* Be-doped 4H-SiC (P6₃mc, 1.3×10²¹ cm⁻³, 2.78% of Si sites substituted), periodic array of neutral dopants, site beside 4 C (hexagonal), at the undoped r2SCAN lattice, a competing form, moved to the site beside 4 C (quasi-cubic), site symmetry 3m: DFT-r2SCAN (remark: not checked against measurements) total-energy difference from the preferred dopant configuration with site point group 3m 0.05 eV, mean radius R1 of the first coordination shell of Be 1.913 Å, min. NN distance of Be 1.812 Å, maximum nearest-neighbour distance of Be 1.947 Å, Be displacement from the substitutional site 0.08 Å
* Mn-doped 4H-SiC (P6₃mc, 3.0×10²¹ cm⁻³, 6.25% of Si sites substituted), periodic array of neutral dopants, site beside 4 C (quasi-cubic), at the undoped r2SCAN lattice, a competing form, moved to the site beside 4 C (hexagonal), site symmetry 3m: DFT-r2SCAN (remark: not checked against measurements) total-energy difference from the preferred dopant configuration with site point group 3m 0.02 eV, mean radius R1 of the first coordination shell of Mn 1.957 Å, min. NN distance of Mn 1.952 Å, maximum nearest-neighbour distance of Mn 1.971 Å, Mn displacement from the substitutional site 0.00 Å, total magnetization per dopant atom 3 Bohr magnetons
* 4H-SiC (P63mc) with Be on 1.56% of the C sites (7.6×10²⁰ cm⁻³), periodic array of neutral dopants, site beside 4 Si (quasi-cubic), at the undoped r2SCAN lattice, a competing form, moved to the site beside 4 Si (hexagonal), site symmetry 3m: DFT-r2SCAN (remark: not checked against measurements) total-energy difference from the preferred dopant configuration with site point group 3m 0.02 eV, mean radius R1 of the first coordination shell of Be 2.043 Å, min. NN distance of Be 1.990 Å, maximum nearest-neighbour distance of Be 2.061 Å, Be displacement from the substitutional site 0.07 Å, total magnetization per dopant atom 2 Bohr magnetons
* cubic BN (F-43m) with Si on 3.12% of the N sites (2.7×10²¹ cm⁻³), periodic array of neutral dopants, at the undoped r2SCAN lattice, a competing form, site symmetry -43m: DFT-r2SCAN (remark: not checked against measurements) total-energy difference from the preferred dopant configuration with site point group 3m 0.15 eV, mean radius R1 of the first coordination shell of Si 1.806 Å, Si displacement from the substitutional site 0.00 Å, total magnetization per dopant atom 1 Bohr magnetons